CaCd₂GaAl (C2) by BEEF-vdW → V/N 23.5 Å³ per atom
Cd₄ZnS₅ (I4̄m2) by PBEsol+U → V/N 23.5 Å³ per atom